{"compound": "Si-N bond-breaking reaction in wet etching of silicon nitride (modeled as a Si(NHSiH3)F2-NHSiH3 cluster) by aqueous HF2⁻ with NH4⁺", "system": "3 further explicit waters, etchant at 1 mol/L, its parts already together, associative path", "method": "ωB97M-V/SMD//B3LYP-D4", "remark": "this method missed its lab check; ωB97M-V's Si-N barriers are far below those from measured etch rates", "Gibbs energy barrier at 25 °C (largest rise from the reactants or any minimum reached first) [kJ/mol]": 34.9, "log10 of the Eyring rate per bond in s⁻¹ (25 °C, 1 mol/L of preassociated etchant)": 6.7}
{"compound": "cubic diamond (C)", "system": "substitutional Sn dopant, neutral", "method": "HSE06 (partly with r2SCAN force constants) + T-matrix", "remark": "not checked against measurements; from a small supercell, whose images affect the defect strongly", "lowest resonant phonon-scattering frequency (sharp or broad, from the scattering phase shifts) [THz]": 6.5}
{"compound": "Al on Hf's site near the interface of amorphous HfO2 on amorphous InGaZn4O7", "system": "1.0 Å into the amorphous HfO2 from interface 1, at a site bonded to 5 O", "method": "HSE06", "remark": "one site in one model; a metastable level; this method missed its lab check", "transition level above valence band of amorphous InGaZn4O7 (0/-1) [eV]": 1.04, "transition level below conduction band of amorphous InGaZn4O7 (0/-1) [eV]": 1.44, "transition level above valence band of amorphous HfO2 (0/-1) [eV]": 0.77, "transition level below conduction band of amorphous HfO2 (0/-1) [eV]": 4.78}
{"compound": "non-crystalline In–Ga–Zn oxide with [In]:[Ga]:[Zn] = 2:1:3", "system": "O atom (bonded to 4 Zn; 2.91 Å from the defect) at an O vacancy (charge 0; the missing O was bonded to 1 In, 1 Ga and 2 Zn; nearest metals Zn at 1.6 Å, Zn at 1.6 Å, In at 2.0 Å, Ga at 2.3 Å and Zn at 3.3 Å)", "method": "LAK on r2SCAN geometries", "remark": "such values missed their lab check; a learned potential made the glass", "quadrupole coupling C_Q of ¹⁷O [MHz]": -2.11}
{"compound": "added fluorine atom in amorphous Ta4N", "system": "mean over cells, without zero-point energy", "method": "PBEsol on rescaled r2SCAN geometries", "remark": "not checked against measurements; for H in metallic glasses such barriers are mostly above the measured ones; a learned potential made the glass", "activation energy of permeation (per atom, from F2 gas) [eV]": -0.93}
{"compound": "Ga vacancy near the a-HfO2/a-InGa3Zn2O8 heterojunction", "system": "3.0 Å into the amorphous InGa3Zn2O8 from interface 1", "method": "HISS", "remark": "one site in one model; the defect moves or rebonds away from this site; includes a wider rearrangement of the stack; the same calculation in HSE06 missed its lab check", "transition level above valence band of amorphous InGa3Zn2O8 (+3/+2) [eV]": 1.24}
{"compound": "film of SiO2 on (001) Si0.75Ge0.25 fully strained to Si", "system": "Si atom (bonded to 3 O at 1.61 to 1.65 Å and 1 Si at 2.52 Å; 1.3 Å from the defect's centre; 5.6 Å into the amorphous SiO2 from the other interface) at an O vacancy (charge 0; 5.6 Å into the amorphous SiO2 from the interface) in a stack", "method": "PBEsol ΔSCF on HSE06 geometries", "remark": "atoms' shifts narrowly missed their lab check; one small model of the interface; the alloy is an ordered stand-in; the frozen core made Si's shifts 12% too large in test molecules", "core-level Si 2p binding-energy shift (relative to the same atom without the defect) [eV]": -0.63, "initial-state part of the Si 2p shift (relative to the same atom without the defect) [eV]": -0.02, "final-state (screening) part of the Si 2p shift (relative to the same atom without the defect) [eV]": -0.61}
{"compound": "zinc blende GaP", "space_group": "F-43m", "system": "Pt substitutional on Ga, net spin 0 μB at charge -1 and 1 μB at charge -2", "method": "r²SCAN", "remark": "the spin is unsure; this method missed its lab check", "transition level above valence band (-1/-2) [eV]": 1.23, "transition level below conduction band (-1/-2) [eV]": 0.62}
{"compound": "amorphous In2O3", "system": "16 non-hydroxyl O atoms (those within 4 Å of the defect) at an O vacancy holding two H (charge +2; as one H on metal and a hydroxyl; the missing O was bonded to 4 In; nearest metals In at 2.0 Å, In at 2.3 Å, In at 2.4 Å, In at 2.9 Å and In at 4.0 Å)", "method": "r²SCAN", "remark": "not checked against measurements; a learned potential made the glass; without the cell's charged background, about 0.2 eV higher per unit of positive charge", "mean initial-state O 1s binding-energy shift (relative to the same atoms without the defect) [eV]": 0.18}
{"compound": "O vacancy near the a-Al2O3/SnO(001) interface", "system": "6.1 Å into the amorphous Al2O3 from interface 2, at a site bonded to 3 Al", "method": "HISS", "remark": "one site in one model; not converged with the cell's size; a lower structure may be missing; the same calculation in HSE06 missed its lab check", "effective correlation energy U (charge +1) [eV]": -1.22}
{"compound": "added gallium atom in amorphous SiO2 of low density", "system": "mean over cells' lowest sites", "method": "PBEsol on r2SCAN geometries", "remark": "not checked against measurements; the glass is a bond-switching model; inside a band", "transition level above valence band (+2/+1) [eV]": -0.58}
{"compound": "4H-SiC", "system": "F-Ge pair (F_C–Ge_Si), 4H polytype, charge 0, spin 1/2, on the hexagonal site of Si and the quasi-cubic site of C, about C1 symmetry, nucleus: C with 4 Si at 1.83 to 1.89 Å, 1.83 Å from the atom with the most spin", "method": "r2SCAN on HSE06 geometries", "net spin on the atom (in its Voronoi cell) [electrons]": 0.030}
{"compound": "rhombohedral BaTiO3", "system": "Pt substitutional on Ba", "method": "DD-RSH-CAM", "remark": "this charge state isn't settled", "distance from the Pt atom to its nearest neighbour, O (charge +1) [Å]": 1.92, "displacement of the Pt atom from the lattice site (charge +1) [Å]": 1.42, "distance from the Pt atom to its nearest neighbour, O (charge 0) [Å]": 2.02, "displacement of the Pt atom from the lattice site (charge 0) [Å]": 1.57}
{"compound": "beta-Si3N4", "system": "C substitutional on Si, net spin 1 μB at charge -3 and 0 μB at charge -4", "method": "HISS", "remark": "one charge is never the lowest (negative U); it has rearranged away from the named sites; the same atoms are lower as another defect; an unsure charge correction; this method missed its lab check", "transition level above valence band (-3/-4) [eV]": 5.95, "transition level below conduction band (-3/-4) [eV]": 0.67}
{"compound": "Si2Cl6* → SiCl2SiCl3* + Cl* on Si-terminated CoSi2(111) with 3.4 Cp nm⁻² preadsorbed", "system": "1.49 nm² cell", "method": "rev-vdW-DF2", "remark": "the surface itself rearranges; the search may have missed a lower arrangement of the layer; the barrier may be too low, as DFT didn't follow the whole path", "Si-Cl distance in the transition state (breaking bond) [Å]": 2.80, "magnitude of the transition state's imaginary frequency (rigid slab) [cm-1]": 73, "net Bader charge on the adsorbate in the transition state [e]": -0.78, "zero-point correction to the forward barrier [eV]": -0.05}
{"compound": "the reaction Al(N(CH3)2)2(dmap)* → Al(N(CH3)2)2* + dmap* on Al/Cu-terminated η2-CuAl(001) (axes b < c < a)", "system": "dmap: 1-dimethylamino-2-propoxide", "method": "harmonic transition-state theory on r2SCAN+rVV10//rev-vdW-DF2", "remark": "the same calculation in rev-vdW-DF2 missed its lab check on barriers; the barrier may be too low, as DFT didn't follow the whole path", "log10 of the forward rate constant in s⁻¹ (200 °C)": 2.2, "log10 of the forward rate constant in s⁻¹ (300 °C)": 4.4, "log10 of the forward rate constant in s⁻¹ (400 °C)": 5.9, "log10 of the backward rate constant in s⁻¹ (300 °C, per site at unit coverages)": 6.0, "log10 of the reaction probability per collision from the gas (300 °C)": 0.0}
{"compound": "HfZrO4", "space_group": "Pc", "system": "Mg on Hf's site next to W on Hf's site, polar orthorhombic phase, Hf and Zr in alternate (001) planes, charge -1, spin 1/2, about C1 symmetry, nucleus: Hf with 7 O at 2.03 to 2.26 Å, 3.81 Å from the atom with the most spin", "method": "PBEsol on HSE06 geometries", "remark": "hardly checked against measurements for such a metal; the isotropic part lacks core polarization", "isotropic ¹⁷⁷Hf hyperfine coupling a [MHz]": 3.90, "axial ¹⁷⁷Hf hyperfine coupling b (A∥ = a + 2b) [MHz]": 0.41}
{"compound": "dissociative (e,2e) ionization of gas-phase SnCl4(OH2) to H2O⁺ and neutral SnCl4", "method": "CCSD(T)//ωB97X-D3(BJ)", "remark": "not checked against measurements", "thermochemical threshold energy at 0 K [eV]": 12.78}
{"compound": "reaction Hf(NH3)CpCl* → Hf(NH3)(Cp)* + Cl* on Hf/N-terminated HfN(100)", "method": "harmonic transition-state theory on rev-vdW-DF2", "remark": "this method missed its lab check on barriers; a lower minimum than the products' lies just after the saddle", "log10 of the backward rate constant in s⁻¹ (300 °C, per site at unit coverages)": 10.2}
{"compound": "LiNbO3", "space_group": "R3c", "system": "LiNbO3-type structure, in biaxial tension in (11-20), equal strains in the plane, free along its normal", "method": "r²SCAN", "remark": "past the first instability in r2SCAN", "strain normal to the plane (at 8% biaxial strain) [%]": -3.7, "strain normal to the plane (at 10% biaxial strain) [%]": -4.3, "strain normal to the plane (at 12% biaxial strain) [%]": -5.4, "strain normal to the plane (at 13.3% biaxial strain) [%]": -6.2, "strain normal to the plane (at 14% biaxial strain) [%]": -6.6, "strain normal to the plane (at 15% biaxial strain) [%]": -7.2}
{"compound": "Sn solute at the fcc Ir Σ3 (111)[1-10] STGB (coherent twin)", "system": "1.3 solute atoms per nm²", "method": "PBEsol", "remark": "the same calculation in r2SCAN missed its lab check", "segregation energy from its most stable site in bulk Ir (negative if bound) (most stable site) [eV]": -0.12}
{"compound": "tetragonal HfO2", "system": "Ir substitutional on Hf", "method": "HSE06", "remark": "this charge state isn't settled", "distance from the Ir atom to its nearest neighbour, O (charge +1) [Å]": 1.86, "displacement of the Ir atom from the lattice site (charge +1) [Å]": 0.37, "distance from the Ir atom to its nearest neighbour, O (charge 0) [Å]": 1.94, "displacement of the Ir atom from the lattice site (charge 0) [Å]": 0.34, "distance from the Ir atom to its nearest neighbour, O (charge -1) [Å]": 2.03, "displacement of the Ir atom from the lattice site (charge -1) [Å]": 0.39}
{"compound": "diffusion of the pair of substitutional As and a vacancy on Si sites along the coincidence interface of tetragonal MoSi2(110) with Ta-terminated WC-type TaN(0001)", "system": "matched at 4:9 surface cells, rotated by 0.1°, TaN strained by 2.8% and 2.5%", "method": "RPBE", "remark": "the same calculation in r2SCAN missed its lab check; an idealized interface", "migration barrier (along [-111]) [eV]": 1.95, "migration barrier (in the plane, perpendicular to [-111]) [eV]": 1.95, "migration barrier in the easiest direction minus the bulk's [eV]": 1.12, "migration barrier in the easiest direction minus the bulk's, plus the segregation energy [eV]": -0.10}
{"compound": "added oxygen atom in amorphous Ti35Si22N43", "system": "in one cell, at the highest saddle of the easiest endless path, with nearby atoms Si 1.70, Ti 1.98, Ti 2.09 Å away, without zero-point energy", "method": "RPBE on rescaled r2SCAN geometries", "remark": "not checked against measurements; a site's energy may be too low, if the glass itself settled; a cell of the glass isn't fully settled; the settled glass's own saddles weren't calculated, which makes the barrier unsure; a most stable site has a host atom moved to another place, and a lower one may have been missed; for H in metallic glasses such barriers are mostly above the measured ones; a learned potential made the glass", "activation energy of diffusion [eV]": 2.48}
{"compound": "an extra Rh atom in amorphous ZrO2", "system": "charge +1, mean over cells", "method": "DD-PBE0 on r2SCAN geometries", "remark": "not checked against measurements; a learned potential made the glass; a lower path may be missing", "barrier to migrate 10 Å from its lowest site [eV]": 2.63}
{"compound": "antipolar orthorhombic (Pbca) ZrO2 with Y on 12.5% of the cation sites and compensating vacancies on 3.12% of the O sites", "system": "clamped to the polar phase's (111) plane at +2% biaxial strain, in its own lowest orientation, one quasi-random Zr28Y4O62 cell", "method": "r²SCAN", "remark": "not checked against measurements", "shortest edge of the pseudocubic cell [Å]": 5.144, "middle edge of the pseudocubic cell [Å]": 5.200, "longest edge of the pseudocubic cell [Å]": 5.305}
{"compound": "diamond cubic Si", "system": "Ge-N pair (Ge_Si–N_i), net spin 0 μB at charge +1 and 1 μB at charge 0", "method": "DD-r2SCAN", "remark": "such barriers missed their lab check, and real ones can be far lower", "classical capture barrier from the configuration-coordinate curves (hole capture at charge 0) [eV]": 0.36, "Marcus capture barrier (hole capture at charge 0) [eV]": 0.15}
{"compound": "In-site-doped In2O3 (Ia-3) with [As]/([As] + [In]) = 3.12% (9.5×10²⁰ cm⁻³)", "system": "periodic array of neutral dopants, site beside 6 O, at the undoped r2SCAN lattice, site symmetry 1, no spin-orbit coupling", "method": "r²SCAN", "remark": "not checked against measurements; another form is close in energy, and other methods may prefer it", "theoretical mean energy of the second-lowest impurity band in the gap (above the valence band edge) [eV]": 1.27, "theoretical bottom of the second-lowest impurity band in the gap (above the valence band edge) [eV]": 0.96, "theoretical top of the second-lowest impurity band in the gap (above the valence band edge) [eV]": 1.33, "filling of the second-lowest impurity band in the gap [%]": 100, "share on As of the second-lowest impurity band in the gap [%]": 24, "share on As's neighbors of the second-lowest impurity band in the gap [%]": 56}
{"compound": "uncovered Re(0001) surface", "system": "reaction WF6 → WF5* + F* (dissociative adsorption), 1.05 nm² cell", "method": "r2SCAN+rVV10", "remark": "this method missed its lab check on barriers; a barrierless path may exist; a higher saddle may lie on the way; the saddle covers only a later part of the step; the saddle covers only part of the step", "reverse barrier [eV]": 0.47}
{"compound": "a-SiC:H (42 at.% H, Si40C44H60)", "system": "reaction Si-Si + HBr → Si-Br + H-Si of one molecule with one Si-Si bond, lowest found in a search over such bonds", "method": "rev-vdW-DF2 on r2SCAN+rVV10 geometries", "remark": "barely checked against measurements; the glass is a bond-switching model; probably about 0.2 eV too low, to judge by coupled cluster on molecules", "transition-state energy (relative to the free gas and the empty glass) [eV]": 1.24}
{"compound": "Mo(110) (clean surface)", "system": "N atom (in C8H20N2Si; bonded to 2 C and Si, and to Mo of the surface) of reacted SiH2(NEt2)2 (split into C8H21N2Si (on Mo) and H (on Mo)), coverage 0.65 per nm²", "method": "r2SCAN+rVV10", "remark": "other products may be lower", "shortest bond length N-C [Å]": 1.48, "longest bond length N-C [Å]": 1.49, "bond length N-Si [Å]": 1.86, "bond length N-Mo (to the surface) [Å]": 2.22, "height above the adsorbate-free surface's top heavy atom [Å]": 2.3}
{"compound": "SiH2Cl2 adsorbed on Ru/Si-terminated CsCl-type RuSi(110) precovered with 3.1 PF3 per nm²", "system": "0.97 nm² cell", "method": "optB88-vdW//rev-vdW-DF2", "remark": "the same calculation in rev-vdW-DF2 missed its lab check on clean surfaces; it may split as it lands", "adsorption energy (negative if bound) [eV]": -1.13}